Simulation summary

Q: What does DFT (r2SCAN) give for Ag$_{2}$CdSiTe$_{4}$ in #121?
A: The electronic dielectric permittivity ε$_{el}$ (r2SCAN meta-GGA) is 9.38.

Q: What does r2SCAN+rVV10 give for Sn5Te7 in C2/m?
A: The formation enthalpy is -0.20 eV per atom.

Q: What does DFT (r2SCAN) give for Sc2SnTe4 in R-3m?
A: The formation enthalpy is -1.04 eV per atom.

Q: What does a learned potential, in random cells that it relaxed and DFT didn't give for TiNbC2 in R-3m (pair: Nb Ti)?
A: The E$_{ord}$ (MLIP energies, cells relaxed with the MLIP and not DFT) is 1 meV/atom.

Q: What does DFT (r2SCAN) give for GeMoO$_{2}$ in #166?
A: The formation enthalpy is -1.28 eV per atom.

Q: What does hybrid DFT (HSE06) give for rhombohedral Bi2Te3 in R-3m?
A: The theoretical E$_{g}$ (direct) is 0.85 eV and the theoretical band gap with SOC is 0.09 eV.
Experiment gives Bi2Te3 (R-3m) a smallest direct gap of 0.18 eV and a band gap of 0.14 eV (298 K, indirect).

Task: estimate the DFT (r2SCAN) result for MnCo5Al6 in Cmmm.
Answer: crystal elongation from the Wulff construction 1.02, degree of flatness of the equilibrium particle shape 1, average surface energy of the equilibrium crystal shape 2.131 J/m^2, 5 nm particle formation energy -0.267 eV per atom and Wulff shape sphericity Ψ 0.93

Q: What does DFT (r2SCAN) give for Pd$_{2}$AuSn$_{2}$ in #156?
A: The magnetization M is 0.00 μ_B/atom.

Q: What does DFT (r2SCAN) give for Ca6Co6IBr2 in P-6m2?
A: The density ρ is 4.27 g cm⁻³, the decomposition energy (negative if stable) is 36 meV/atom, the cohesive energy E$_{c}$ is 3.60 eV per atom and the total density of states (TDOS) at E$_{F}$ is 0.29 per eV per atom.

Task: estimate the hybrid DFT (HSE06) result for Lu$_{16}$Zr$_{15}$SiO$_{56}$ in #8.
Answer: theoretical electronic band gap 5.83 eV

Q: What does hybrid DFT (HSE06) give for SrB$_{2}$S$_{4}$ in #14?
A: The theoretical electronic band gap is 3.82 eV.

Task: estimate the DFT (r2SCAN) result for ZnAl$_{10}$O$_{16}$ in #160.
Answer: G 115 GPa and Young's modulus E 292 GPa